Calculated properties

DFT-r2SCAN predicts that an O atom (bonded to 3 In and 1 Zn; 3.36 Å from the defect) at an O vacancy (charge +2; the missing O was bonded to 2 In and 2 Zn; nearest metals Zn at 2.2 Å, In at 2.4 Å, In at 2.4 Å, Ga at 3.0 Å and Zn at 3.5 Å) in amorphous form of InGaZnO4 (remark: such values missed their lab check; a learned potential made the glass; includes a lasting rearrangement of the glass) has a ¹⁷O quadrupolar coupling constant C_Q of 2.03 MHz and an asymmetry parameter η of the electric field gradient tensor of 0.75.